Calculated properties

Ga₂O₃ in the amorphous state, Ga atom (bonded to 4 O; 3.78 Å from the defect) at an O vacancy with one H 2.3 Å away (charge -1; as H on metal; the missing O was bonded to 3 Ga; the metals nearest to the vacant site are Ga at 1.0 Å, Ga at 1.7 Å, Ga at 3.0 Å, Ga at 3.5 Å and Ga at 3.6 Å)
functional: r²SCAN
remark: not checked against measurements; a learned potential made the glass; metals trap two of the electrons; includes a lasting rearrangement of the glass; without the cell's charged background, about 0.2 eV higher per unit of positive charge; with the core hole its sign may differ
initial-state gallium 1s core-electron binding energy minus its mean value in the film without defects: 0.36 eV
Ga 1s binding energy shift in the initial-state approximation, relative to the same atom without the defect: 0.30 eV

a-Ga-Zn-O (cation ratio Ga:Zn = 5:1), Ga atom (bonded to 4 O; 3.14 Å from the defect) at an O vacancy (charge 0; the missing O was bonded to 3 Ga; nearest metals Ga at 1.5 Å, Ga at 1.7 Å, Ga at 2.4 Å, Ga at 3.1 Å and Ga at 3.4 Å)
functional: r²SCAN
remark: not checked against measurements; a learned potential made the glass; with the core hole its sign may differ
initial-state gallium 1s core-electron binding energy minus its mean value in the film without defects: -0.10 eV
Ga 1s binding energy shift in the initial-state approximation, relative to the same atom without the defect: -0.14 eV

a-In-Ga-O (cation ratio In:Ga = 1:5), Ga atom (neighbours O at 1.82, 1.91, 1.91, 1.95 and 1.96 Å; nearest metal Ga at 2.87 Å), melt-quench model no. 5, without defects
functional: r²SCAN
remark: not checked against measurements; a learned potential made the glass
initial-state gallium 1s core-electron binding energy minus its mean value in the film without defects: -0.42 eV

amorphous In-Ga-Zn oxide (In:Ga:Zn = 2:3:1), Ga atom (bonded to 4 O; 3.45 Å from the defect) at an O vacancy holding one H (charge +1; as H on metal; the missing O was bonded to 1 In, 1 Ga and 1 Zn; nearest metals In at 1.7 Å, Zn at 2.1 Å, Ga at 2.4 Å, In at 3.2 Å and In at 3.4 Å)
functional: r²SCAN
remark: not checked against measurements; a learned potential made the glass; includes a lasting rearrangement of the glass; without the cell's charged background, about 0.2 eV higher per unit of positive charge; with the core hole its sign may differ
initial-state gallium 1s core-electron binding energy minus its mean value in the film without defects: -0.17 eV
Ga 1s binding energy shift in the initial-state approximation, relative to the same atom without the defect: -0.09 eV

amorphous oxide with a metal composition of In:Ga:Zn = 1:1:4, Ga atom (bonded to 4 O; 2.83 Å from the defect) at interstitial H (charge +1; as a hydroxyl; nearest metals Zn at 2.4 Å, Ga at 2.4 Å, Zn at 2.6 Å, In at 2.7 Å and Ga at 2.8 Å)
functional: r²SCAN
remark: not checked against measurements; a learned potential made the glass; includes a lasting rearrangement of the glass; without the cell's charged background, about 0.2 eV higher per unit of positive charge; with the core hole its sign may differ
initial-state gallium 1s core-electron binding energy minus its mean value in the film without defects: 0.16 eV
Ga 1s binding energy shift in the initial-state approximation, relative to the same atom without the defect: 0.29 eV

a-Ga-Zn-O (cation ratio Ga:Zn = 1:1), Ga atom (bonded to 4 O; 3.57 Å from the defect) at an O vacancy holding one H (charge +1; as H on metal; the missing O was bonded to 2 Ga and 1 Zn; nearest metals Ga at 1.8 Å, Ga at 2.7 Å, Zn at 3.0 Å, Zn at 3.5 Å and Ga at 3.6 Å)
functional: r²SCAN
remark: not checked against measurements; a learned potential made the glass; without the cell's charged background, about 0.2 eV higher per unit of positive charge; with the core hole its sign may differ
initial-state gallium 1s core-electron binding energy minus its mean value in the film without defects: -0.09 eV
Ga 1s binding energy shift in the initial-state approximation, relative to the same atom without the defect: -0.08 eV

amorphous oxide with a metal composition of In:Ga:Zn = 1:4:1, Ga atom (bonded to 5 O; 2.42 Å from the defect) at interstitial H (charge -1; as a hydroxyl; nearest metals Ga at 2.4 Å, Ga at 2.7 Å, In at 2.8 Å, In at 3.0 Å and Ga at 3.1 Å)
functional: r²SCAN
remark: not checked against measurements; a learned potential made the glass; metals trap two of the electrons, and in HSE06 such forms are almost never as stable as charge +1; without the cell's charged background, about 0.2 eV higher per unit of positive charge; with the core hole its sign may differ
initial-state gallium 1s core-electron binding energy minus its mean value in the film without defects: 0.20 eV
Ga 1s binding energy shift in the initial-state approximation, relative to the same atom without the defect: 0.24 eV

amorphous In-Ga-Zn oxide (In:Ga:Zn = 1:3:6), Ga atom (with a share of the trapped electrons; neighbours O at 1.90, 1.94 and 1.99 Å; nearest metal Zn at 2.47 Å; 1.79 Å from the defect) at an O vacancy holding one H (charge -1; as H on metal; the missing O was bonded to 1 Ga and 3 Zn; nearest metals Zn at 1.7 Å, Ga at 1.8 Å, Zn at 2.1 Å, Zn at 2.1 Å and Ga at 3.4 Å)
functional: r²SCAN
remark: not checked against measurements; a learned potential made the glass; it may ionize in a larger cell; metals trap two of the electrons, and in HSE06 such forms are almost never as stable as charge +1; without the cell's charged background, about 0.2 eV higher per unit of positive charge; with the core hole its sign may differ
initial-state gallium 1s core-electron binding energy minus its mean value in the film without defects: -0.22 eV
Ga 1s binding energy shift in the initial-state approximation, relative to the same atom without the defect: -0.31 eV

a-In-Ga-O (cation ratio In:Ga = 1:1), Ga atom (bonded to 6 O; to 5 O without the defect; 3.95 Å from the defect) at interstitial H (charge -1; as H on metal; nearest metals In at 1.8 Å, In at 2.2 Å, In at 2.5 Å, Ga at 3.0 Å and Ga at 3.2 Å)
functional: r²SCAN
remark: not checked against measurements; a learned potential made the glass; usually not the lowest form at this charge; without the cell's charged background, about 0.2 eV higher per unit of positive charge; with the core hole its sign may differ
initial-state gallium 1s core-electron binding energy minus its mean value in the film without defects: -0.05 eV
Ga 1s binding energy shift in the initial-state approximation, relative to the same atom without the defect: -0.03 eV

amorphous oxide with a metal composition of In:Ga:Zn = 1:2:1, Ga atom (bonded to 5 O; 3.39 Å from the defect) at an O vacancy holding one H (charge -1; as H on metal; the missing O was bonded to 1 In and 2 Ga; nearest metals Ga at 1.7 Å, Ga at 2.1 Å, Ga at 2.5 Å, In at 3.2 Å and In at 3.4 Å)
functional: r²SCAN
remark: not checked against measurements; a learned potential made the glass; metals trap two of the electrons, and in HSE06 such forms are almost never as stable as charge +1; includes a lasting rearrangement of the glass; without the cell's charged background, about 0.2 eV higher per unit of positive charge; with the core hole its sign may differ
initial-state gallium 1s core-electron binding energy minus its mean value in the film without defects: -0.45 eV
Ga 1s binding energy shift in the initial-state approximation, relative to the same atom without the defect: 0.03 eV

a-In-Ga-O (cation ratio In:Ga = 2:1), Ga atom (bonded to 4 O; 2.81 Å from the defect) at interstitial H (charge -1; as a hydroxyl; nearest metals In at 2.6 Å, In at 2.8 Å, In at 2.8 Å, In at 2.8 Å and Ga at 2.8 Å)
functional: r²SCAN
remark: not checked against measurements; a learned potential made the glass; metals trap two of the electrons, and in HSE06 such forms are almost never as stable as charge +1; includes a lasting rearrangement of the glass; without the cell's charged background, about 0.2 eV higher per unit of positive charge; with the core hole its sign may differ
initial-state gallium 1s core-electron binding energy minus its mean value in the film without defects: -0.18 eV
Ga 1s binding energy shift in the initial-state approximation, relative to the same atom without the defect: 0.18 eV

a-In-Ga-O (cation ratio In:Ga = 1:2), Ga atom (bonded to 4 O; 3.70 Å from the defect) at an O vacancy (charge 0; the missing O was bonded to 3 Ga; nearest metals Ga at 1.4 Å, Ga at 1.6 Å, Ga at 2.3 Å, In at 3.2 Å and In at 3.7 Å)
functional: r²SCAN
remark: not checked against measurements; a learned potential made the glass; includes a lasting rearrangement of the glass; with the core hole its sign may differ
initial-state gallium 1s core-electron binding energy minus its mean value in the film without defects: 0.39 eV
Ga 1s binding energy shift in the initial-state approximation, relative to the same atom without the defect: 0.01 eV

amorphous oxide with a metal composition of In:Ga:Zn = 1:3:2, Ga atom (bonded to 4 O; to 5 O without the defect; 2.00 Å from the defect) at an O vacancy (charge 0; the missing O was bonded to 1 In, 1 Ga and 2 Zn; nearest metals In at 1.5 Å, Zn at 1.8 Å, Ga at 2.0 Å, Zn at 2.5 Å and Ga at 3.6 Å)
functional: r²SCAN
remark: not checked against measurements; a learned potential made the glass; with the core hole its sign may differ
initial-state gallium 1s core-electron binding energy minus its mean value in the film without defects: -0.08 eV
Ga 1s binding energy shift in the initial-state approximation, relative to the same atom without the defect: 0.50 eV

low-density amorphous InGaZnO₄ (5.53 g/cm³), Ga atom (neighbours O at 1.83, 1.90 and 1.95 Å; H at 1.54 Å; nearest metal Ga at 2.71 Å; 1.54 Å from the defect) at interstitial H (charge -1; as H on metal; nearest metals Ga at 1.5 Å, Ga at 2.7 Å, Ga at 2.8 Å, Ga at 3.2 Å and Zn at 3.3 Å)
functional: r²SCAN
remark: not checked against measurements; a learned potential made the glass; usually not the lowest form at this charge; includes a lasting rearrangement of the glass; without the cell's charged background, about 0.2 eV higher per unit of positive charge; with the core hole its sign may differ
initial-state gallium 1s core-electron binding energy minus its mean value in the film without defects: 0.29 eV
Ga 1s binding energy shift in the initial-state approximation, relative to the same atom without the defect: -0.25 eV

a-Ga-Zn-O (cation ratio Ga:Zn = 1:2), Ga atom (bonded to 4 O; 3.93 Å from the defect) at an O vacancy holding two H (charge +2; as one H on metal and a hydroxyl; the missing O was bonded to 1 Ga and 3 Zn; nearest metals Ga at 1.7 Å, Zn at 2.3 Å, Zn at 2.8 Å, Zn at 3.0 Å and Zn at 3.4 Å)
functional: r²SCAN
remark: not checked against measurements; a learned potential made the glass; without the cell's charged background, about 0.2 eV higher per unit of positive charge; with the core hole its sign may differ
initial-state gallium 1s core-electron binding energy minus its mean value in the film without defects: 0.16 eV
Ga 1s binding energy shift in the initial-state approximation, relative to the same atom without the defect: 0.07 eV

a-Ga-Zn-O (cation ratio Ga:Zn = 2:1), Ga atom (bonded to 4 O; 3.43 Å from the defect) at an O vacancy (charge 0; the missing O was bonded to 3 Ga; nearest metals Ga at 1.4 Å, Ga at 1.5 Å, Ga at 2.8 Å, Ga at 3.4 Å and Ga at 3.6 Å)
functional: r²SCAN
remark: not checked against measurements; a learned potential made the glass; includes a lasting rearrangement of the glass; with the core hole its sign may differ
initial-state gallium 1s core-electron binding energy minus its mean value in the film without defects: 0.08 eV
Ga 1s binding energy shift in the initial-state approximation, relative to the same atom without the defect: -0.29 eV

amorphous oxide with a metal composition of In:Ga:Zn = 2:1:3, Ga atom (bonded to 5 O; to 4 O without the defect; 3.65 Å from the defect) at interstitial H (charge -1; as H on metal; nearest metals Zn at 1.6 Å, Zn at 1.7 Å, Ga at 2.5 Å, Zn at 2.5 Å and Ga at 3.0 Å)
functional: r²SCAN
remark: not checked against measurements; a learned potential made the glass; usually not the lowest form at this charge; without the cell's charged background, about 0.2 eV higher per unit of positive charge; with the core hole its sign may differ
initial-state gallium 1s core-electron binding energy minus its mean value in the film without defects: -0.13 eV
Ga 1s binding energy shift in the initial-state approximation, relative to the same atom without the defect: -0.39 eV

amorphous In-Ga-Zn oxide (In:Ga:Zn = 3:2:1), Ga atom (neighbours O at 1.84, 1.87, 1.87 and 1.89 Å; nearest metal Ga at 3.15 Å; 1.72 Å from the defect) at an O vacancy (charge +2; the missing O was bonded to 1 In and 2 Ga; nearest metals Ga at 1.7 Å, In at 2.4 Å, Ga at 2.9 Å, Ga at 3.0 Å and In at 3.4 Å)
functional: r²SCAN
remark: not checked against measurements; a learned potential made the glass; includes a lasting rearrangement of the glass; without the cell's charged background, about 0.2 eV higher per unit of positive charge; with the core hole its sign may differ
initial-state gallium 1s core-electron binding energy minus its mean value in the film without defects: 0.26 eV
Ga 1s binding energy shift in the initial-state approximation, relative to the same atom without the defect: 0.31 eV

amorphous oxide with a metal composition of In:Ga:Zn = 4:1:1, Ga atom (bonded to 4 O; 3.93 Å from the defect) at an O vacancy (charge +2; the missing O was bonded to 4 In; nearest metals In at 2.2 Å, In at 2.4 Å, In at 2.5 Å, In at 2.7 Å and In at 3.6 Å)
functional: r²SCAN
remark: not checked against measurements; a learned potential made the glass; without the cell's charged background, about 0.2 eV higher per unit of positive charge; with the core hole its sign may differ
initial-state gallium 1s core-electron binding energy minus its mean value in the film without defects: -0.02 eV
Ga 1s binding energy shift in the initial-state approximation, relative to the same atom without the defect: -0.05 eV

amorphous oxide with a metal composition of In:Ga:Zn = 1:1:2, Ga atom (bonded to 6 O; 3.80 Å from the defect) at an O vacancy with one H 2.4 Å away (charge -1; as H on metal; the missing O was bonded to 1 In, 1 Ga and 2 Zn; the metals nearest to the vacant site are Zn at 1.5 Å, Zn at 1.6 Å, In at 2.0 Å, Ga at 3.0 Å and Ga at 3.6 Å)
functional: r²SCAN
remark: not checked against measurements; a learned potential made the glass; it may ionize in a larger cell; metals trap two of the electrons, and in HSE06 such forms are almost never as stable as charge +1; includes a lasting rearrangement of the glass; without the cell's charged background, about 0.2 eV higher per unit of positive charge; with the core hole its sign may differ
initial-state gallium 1s core-electron binding energy minus its mean value in the film without defects: -0.63 eV
Ga 1s binding energy shift in the initial-state approximation, relative to the same atom without the defect: 0.12 eV

amorphous In-Ga-Zn oxide (In:Ga:Zn = 2:1:2), Ga atom (bonded to 4 O; 3.45 Å from the defect) at interstitial H (charge -1; as a hydroxyl; nearest metals Zn at 2.3 Å, Zn at 2.4 Å, In at 2.4 Å, Zn at 2.5 Å and Ga at 3.3 Å)
functional: r²SCAN
remark: not checked against measurements; a learned potential made the glass; it may ionize in a larger cell; metals trap two of the electrons, and in HSE06 such forms are almost never as stable as charge +1; without the cell's charged background, about 0.2 eV higher per unit of positive charge; with the core hole its sign may differ
initial-state gallium 1s core-electron binding energy minus its mean value in the film without defects: -0.49 eV
Ga 1s binding energy shift in the initial-state approximation, relative to the same atom without the defect: 0.12 eV